First-principles data

cubic SrTiO₃ [Pm3̄m], Au in an interstitial position | r2SCAN with HSE06 band edges (remark: a further charge may be stable; a lower state may be missing) | maximum stable charge state, q_max: 3 e | lowest stable defect charge state: 1 e
SiO₂ on strained Si₀.₇₅Ge₀.₂₅(001) lattice-matched in plane to Si, Ge atom (bonded to 4 Si at 2.41 to 2.70 Å; 2.1 Å from the defect's centre; 7.4 Å into the Si0.75Ge0.25 from the interface) at a Ge vacancy (charge -2; 6.3 Å into the Si0.75Ge0.25 from the interface) in a stack | DFT-HSE06 (remark: one small model of the interface; the alloy is an ordered stand-in) | Ge IAO charge (ground state): -0.20 e
amorphous In-Zn oxide (In:Zn = 1:1), O atom (bonded to 3 In and 1 Zn; 3.79 Å from the defect) at interstitial H (charge +1; as a hydroxyl; nearest metals In at 2.6 Å, In at 2.7 Å, In at 2.8 Å, Zn at 3.0 Å and In at 3.1 Å) | DFT-r2SCAN (remark: such values missed their lab check; a learned potential made the glass) | C_Q (e²qQ/h) of ¹⁷O: -2.07 MHz | η (EFG): 0.69
amorphous In-Ga-Zn oxide (In:Ga:Zn = 3:1:1), In atom (bonded to 6 O; 3.57 Å from the defect) at an O vacancy holding one H (charge +1; as H on metal; the missing O was bonded to 2 In, 1 Ga and 1 Zn; nearest metals Ga at 1.7 Å, In at 2.2 Å, In at 2.3 Å, Zn at 2.7 Å and Ga at 3.2 Å) | DFT-r2SCAN (remark: not checked against measurements; a learned potential made the glass; includes a lasting rearrangement of the glass; without the cell's charged background, about 0.2 eV higher per unit of positive charge; with the core hole its sign may differ) | In 1s binding energy shift in the initial-state approximation, relative to the In mean in the pristine film: -0.31 eV | In 1s binding energy shift in the initial-state approximation, relative to the same atom without the defect: -0.08 eV
β-Si₃N₄(0001) with 6.0 NH₂/nm² and 6.0 NH/nm², band of the symmetric N-H stretch of NH2 bonded to Hf (3 modes per cell) at the reacting site after the step N-HfCl(NH2)2* + NH3 → N-Hf(NH2)3* + HCl (earlier: HfCl4 binds at N-H and loses Cl as HCl, then NH3 replaces the grafted group's Cl with NH2, releasing HCl (twice)), lateral cell size 1.5 nm² | r2SCAN+rVV10 (remark: the product may have lower forms) | average interatomic distance in the bonds that stretch: 1.014 Å | Cartesian interatomic force constant along the bond: 41.3 eV/Å²
reaction Ir(CH2CHCHCH2)(Cp)* → Ir(CH2CHCCH2)(Cp)* + H* on Ir(111) precovered with 1.9 (Cp) per nm², simulation cell of 1.61 nm² in the surface plane | rev-vdW-DF2 (remark: this method missed its lab check on clean surfaces' barriers; the layer has a lower arrangement that the search missed; any barrier to entering the layer is left out) | E_a,app (from the gas-phase reactant): -0.58 eV
amorphous In-Ga-Zn oxide (In:Ga:Zn = 1:2:1), O atom (neighbours Ga at 2.00 Å (which has 6 O), Zn at 2.02 Å (4 O), In at 2.19 Å (6 O), In at 2.19 Å (5 O)), defect-free, quenched sample 8 | LAK ΔSCF on r2SCAN geometries (remark: not checked against measurements; a learned potential made the glass) | O 1s chemical shift in binding energy, referenced to the average of all O sites in the defect-free film: -0.27 eV
monoclinic HfO₂, F–Lu complex (F_O–Lu_Hf), charge 0, on the O site with 3 Hf at 2.04 to 2.14 Å, atom: Hf with 6 O at 2.03 to 2.22 Å and 1 F at 2.11 Å, 2.1 Å from the defect | DFT-r2SCAN | ground-state partial charge on hafnium from Bader analysis: 2.66 e | change in Hf Bader charge relative to the perfect crystal: 0.00 e
wet-etch cleavage of the Ge–O bond of Ge(GeH₃)(OH)₂–OGeH₃ (Ge native-oxide cluster model) by OH⁻(aq), associative attack at 1 molar etchant, with 3 more water molecules included explicitly | LC-ωPBE-D3(BJ)/SMD//B3LYP-D4 (remark: this method missed its lab check) | Gibbs energy change ΔG for forming the prereaction complex from the separated reactants at 25 °C: 17.6 kJ/mol | Gibbs free energy change at 25 °C from the separated reactants to transition state 1 (Ge-O bond-forming step): 40.1 kJ/mol | Gibbs free energy of the intermediate (adduct) relative to the separated reactants at 25 °C: 19.1 kJ/mol | G_rel(TS2) at 25 °C (Ge–O bond rupture, isolated reactants = 0): 37.5 kJ/mol | relative free energy of the product complex (PC) at 25 °C, with the sum of the isolated reactants set to zero: 7.7 kJ/mol
alpha-quartz GeO₂, Bi dopant on a Ge site, optimal growth conditions for doping, Bi at -2 eV and Ge at -3.08 eV on a chemical-potential scale where the pure elements are 0 | r2SCAN with HSE06 band edges (remark: not converged with the cell's size; not checked against measurements) | charge-state +1 formation energy (E_F at the VB maximum): 0.33 eV | charge-state 0 formation energy (E_F at the VB maximum): 2.65 eV | charge-state -1 formation energy (E_F at the VB maximum): 5.71 eV | defect formation energy at mid-gap: 2.65 eV
diffusion of aluminum along the Σ3 (111)[11̄0] symmetrical tilt grain boundary in face-centered cubic rhodium | RPBE (remark: the same calculation in r2SCAN missed its lab check) | total activation energy for diffusion along [11̄0]: 3.02 eV | total activation energy for diffusion along [112̄]: 3.02 eV | activation energy difference relative to bulk diffusion, along the easiest direction: -0.18 eV | lowest grain-boundary diffusion activation energy relative to bulk, including the segregation energy: -0.25 eV
non-crystalline Al₂O₃ layer over a non-crystalline In₃GaZn₂O₈ underlayer, In atom (bonded to 5 O at 2.06 to 2.31 Å and 1 F at 2.27 Å; bonded to the added F; 6.6 Å into the amorphous In3GaZn2O8 from the other interface) at an O vacancy with added 2 F (charge 0; 6.6 Å into the amorphous In3GaZn2O8 from the interface) in a stack | HSE06 ΔSCF (remark: atoms' shifts narrowly missed their lab check; one small model of the interface; includes a wider rearrangement of the stack) | ΔE_B(In 3d) relative to the same atom in the defect-free system: 0.42 eV
clean Ti(0001), C atom (in C6H5CoO; bonded to H, 2 C and Co; one of 4 alike) of the adsorbed product of the step CoCp(CO)2 → Co(C5H5)(CO)* + CO*, surface coverage 0.84 nm⁻² | r2SCAN on r2SCAN+rVV10 geometries (remark: the product may have lower forms) | initial-state Bader charge of C (no core hole): -0.12 e | net Bader charge of the core-ionized carbon atom, core-hole charge included: -1.24 e | extra electrons in the adsorbate's Bader volumes with the core hole relative to the ground state (overestimate of charge transfer): 0.66 | difference between the highest and lowest initial-state C 1s shifts of like atoms: 0.14 eV
F-decorated V_O near the interface between the (001) face of monoclinic HfO₂ and amorphous SiO₂, in the amorphous SiO₂, 0.6 Å away from interface 1 | DFT-HSE06 (remark: one site in one model) | net magnetic moment (spin only) in charge state +1: 0.00 μ_B | minimum bond length at the F atom (F–Si bond), charge state +1: 1.854 Å | IAO charge on the fluorine atom (q = +1): -0.49 e
amorphous InGaO_x (In/Ga = 2/1), In atom (bonded to 6 O; 2.78 Å from the defect) at interstitial H (charge +1; as a hydroxyl; nearest metals In at 2.6 Å, In at 2.8 Å, In at 2.8 Å, Ga at 3.3 Å and In at 3.6 Å) | HSE06 on r2SCAN geometries (remark: such values missed their lab check, which had only other elements; a learned potential made the glass; the sign means little, as η is near 1) | ¹¹⁵In nuclear quadrupole coupling constant (C_Q): -252 MHz
BN [F4̄3m], Ni dopant on a B site, charge +1, spin 1, about Cs symmetry, nucleus: N with 3 B at 1.53 to 1.55 Å and 1 Ni at 1.77 Å, 1.77 Å from the atom with the most spin | DFT-HSE06 | ¹⁴N isotropic hyperfine coupling constant: 9.37 MHz | dipolar hyperfine coupling T of ¹⁴N (A∥ = A_iso + 2T): 7.21 MHz | ¹⁴N nuclear quadrupole coupling constant: 0.43 MHz | quadrupole asymmetry parameter: 0.02 | integrated spin magnetization in the atom's Voronoi volume: 0.250 electrons | site-projected net spin of s character (PAW sphere): 0.010 electrons
Ge(100)-(2×1), with one H on each dimer atom, etch step (*Ge)2(*GeH)Ge• + CF4(g) → (*Ge)2(*GeH)GeF + CF3(g) (the dangling bond taking F from CF4), 1.28 nm² cell | r2SCAN+rVV10 (remark: not checked against measurements) | adsorption energy of the pre-reaction complex (negative if exothermic): -0.20 eV | energy of reaction for infinitely separated reactants and products: 0.67 eV | ΔE (separated reactants → adsorbed products): 0.49 eV | desorption energy E_des of the volatile product: 0.18 eV
OH-terminated amorphous SiO₂ (4.1 OH nm⁻²), band of the scissor of CH2 bonded to C and N (mixed with the antisymmetric deformation of CH3 bonded to C; antisymmetric deformation of CH3 bonded to N; the lower in wavenumber of 2 such; one mode per cell) at the reacting site before the step O-H* + (O)2Hf(NEtMe)2* → (O)3Hf(NEtMe)* + HNEtMe (earlier: Hf(NEtMe)4 binds at O-H and loses NEtMe as HNEtMe, then the grafted group loses NEtMe as HNEtMe to another O-H), lateral cell size 1.5 nm² | DFT-PBEsol (remark: such values missed their lab check in r2SCAN+rVV10; one small patch, and a learned potential made the glass) | harmonic frequency: 1399 cm-1
ZrC [Fm3̄m], Sb dopant on a C site | RPBE on r2SCAN geometries (remark: not checked against measurements) | dissolution energy of Sb with bulk Sb and diamond as reference states: 5.08 eV
gaseous SnI, name: tin monoiodide | binary-encounter-Bethe (BEB) theory on G0W0 levels//ωB97X-D3(BJ) (remark: not checked against measurements) | total ionization cross section at an incident electron energy of 8 eV: 0.303 Å² | total ionization cross section at an incident electron energy of 10 eV: 0.927 Å² | total ionization cross section at an incident electron energy of 12 eV: 2.65 Å² | total ionization cross section at an incident electron energy of 15 eV: 4.88 Å² | total ionization cross section at an incident electron energy of 20 eV: 7.62 Å² | total ionization cross section at an incident electron energy of 30 eV: 10.3 Å²
the gas-phase dissociative electron attachment e⁻ + Pt(CO)2(py) → Pt(CO)2⁻ + pyridine, py: pyridine | r2SCAN-D4//ωB97X-D3(BJ) (remark: not checked against measurements) | E_th (thermochemical, 0 K): -0.41 eV
adsorbed atomic Cl on Si-terminated TaSi₂(101̄2) precovered with 7.9 × 10¹⁴ Br atoms/cm², simulation cell of 1.53 nm² in the surface plane | optB88-vdW//rev-vdW-DF2 (remark: the same calculation in rev-vdW-DF2 missed its lab check on clean surfaces; the surface itself rearranges; the layer rearranges into a lower form than its reference; may include a further rebuilding of the surface) | adsorption energy E_ads (negative = bound): -2.77 eV | adsorption energy relative to that on the clean surface (positive = destabilized): 0.80 eV
tetragonal rutile SnO₂, Ca dopant on a Sn site, charge 0, spin 1, about C2v symmetry, nucleus: O with 2 Sn at 2.13 to 2.14 Å and 1 Ca at 2.38 Å, with the most spin, mean of 2 alike | DFT-HSE06 | Fermi contact hyperfine coupling a_iso of ¹⁷O: -24.8 MHz | anisotropic ¹⁷O hyperfine coupling constant b (A∥ = a + 2b): -65.9 MHz | ¹⁷O nuclear quadrupole coupling e²Qq/h: -14.3 MHz | quadrupole asymmetry parameter: 0.53 | integrated spin magnetization in the atom's Voronoi volume: 0.906 electrons | site-projected net spin of s character (PAW sphere): 0.013 electrons
Al₂O₃/GaN(0001) interface, O atom (bonded to 3 Al at 1.85 to 1.89 Å; 2.8 Å from the defect's centre; 3.5 Å into the amorphous Al2O3 from the interface at the N face (000-1) of GaN) at interstitial H (charge +1; 5.3 Å into the amorphous Al2O3 from the interface at the N face (000-1) of GaN) in a stack | PBEsol ΔSCF on HSE06 geometries (remark: atoms' shifts narrowly missed their lab check; one small model of the interface; the glass has partly ordered; includes a wider rearrangement of the stack) | ΔE_B(O 1s) relative to the same atom in the defect-free system: 0.34 eV | ΔE_B^initial(O 1s) vs. the same atom without the defect: 0.45 eV | O 1s chemical shift due to final-state effects, relative to the same atom in the defect-free system: -0.11 eV
InGaZnO₄ quenched into the amorphous state at 270 K ps⁻¹, O atom (neighbours Ga at 1.87 Å (which has 4 O), Zn at 2.06 Å (4 O), Ga at 2.18 Å (5 O), In at 2.23 Å (5 O)), melt-quench model no. 5, without defects, 1 eV smearing, energy calibration from the experimental ZnO peak position | r2SCAN with half a core hole (remark: not checked against measurements; a learned potential made the glass) | O K-edge σ_abs at peak 1 of 2: 1.33 Mb | O K-edge absorption cross section at the 2nd of 2 peaks: 1.03 Mb
A-type La₂O₃, Cu dopant on a La site | DD-RSH-CAM (remark: this method missed its lab check on levels) | 0–0 transition energy for hole capture starting from charge state -2: 4.07 eV | lattice reorganization energy λ (h⁺ capture, initial q = -2): 1.66 eV | mean phonon energy ħω for hole capture at q = -2: 39 meV | lower-bound estimate of the Huang–Rhys parameter S for hole trapping in charge state -2: 42.6 | classical activation barrier to radiationless hole capture at a centre of charge -2: 0.88 eV | E_em (radiative h⁺ capture, initial charge -2): 2.41 eV
GaN [P6₃mc], Li_Ga at a c-type screw threading dislocation, Burgers vector b = [0001], ξ ∥ [0001], most stable core structure found, defect spacing of 10.4 Å along the dislocation line | DFT-r2SCAN | nearest-neighbor distance of Li at the dislocation core, charge state +1: 1.86 Å | net atomic charge of Li at the dislocation core from Löwdin population analysis, charge state +1: 0.80 e | Hirshfeld-projected atomic moment of lithium at the dislocation core for defect charge +1: 0.01 μ_B | lowest-energy site to core center distance (q = +1): 1.8 Å | percentage excess in Voronoi volume, in the pristine core, at its preferred site in charge state +1: 7.6 %
reaction Mo((CH3)3CN)2(N(CH3)2)2* → Mo((CH3)3CN)(N(CH3)2)2* + (CH3)3CN* on Si-terminated Mo3Si(110) | harmonic transition-state theory on rev-vdW-DF2 (remark: this method missed its lab check on barriers; the barrier may be far too high, as the path may not begin at the reactant's lowest pose) | log10(k_1/s⁻¹), forward step, T = 200 °C: -2.6 | log10(k_1/s⁻¹), forward step, T = 300 °C: 0.0 | log10(k_1/s⁻¹), forward step, T = 400 °C: 1.8
P adatom on Mo(211) | RPBE (remark: not checked against measurements) | energy of adsorption from the free atom (negative for stable adsorption): -5.444 eV
reaction Ru(dmbd)(CO)3* + O* → Ru(dmbd)(CO)2* + CO2* on Ru(10-15) precovered with 5.9 O per nm², 1.69 nm² cell, dmbd: 2,3-dimethylbutadiene | harmonic transition-state theory on RPBE//rev-vdW-DF2 (remark: the layer rearranges into a higher form than its reference, and a lower one may exist; the search may have missed a lower arrangement of the layer; may be too fast, as any rise to the separated fragments isn't counted) | log10(k_f/s⁻¹) at 200 °C, per site at unit coverages: -1.4 | log10(k_f/s⁻¹) at 300 °C, per site at unit coverages: 1.1 | log10(k_f/s⁻¹) at 400 °C, per site at unit coverages: 2.9
amorphous InZnO_x (In/Zn = 2/1), In atom (bonded to 6 O; 2.54 Å from the defect) at interstitial H (charge -1; as a hydroxyl; nearest metals Zn at 2.4 Å, In at 2.5 Å, Zn at 2.8 Å, Zn at 2.8 Å and Zn at 2.9 Å) | HSE06 on r2SCAN geometries (remark: such values missed their lab check, which had only other elements; a learned potential made the glass; it may ionize in a larger cell; metals trap two of the electrons, and in HSE06 such forms are almost never as stable as charge +1; includes a lasting rearrangement of the glass) | ¹¹⁵In nuclear quadrupole coupling constant (C_Q): 130 MHz
interstitial H near the interface of Al2O3 on Ge(001), 0.5 Å into the amorphous Al2O3 from interface 2, the lower (001) face of Ge against Al2O3, bonded to 1 O at charge +1, bonded to 1 O at charge -1 | HISS (remark: one site in one model; the H stays a proton, with its electrons on the stack's own atoms; not converged with the cell's size; the same calculation in HSE06 missed its lab check) | effective correlation energy U (negative for negative-U behavior), charge state 0: -2.32 eV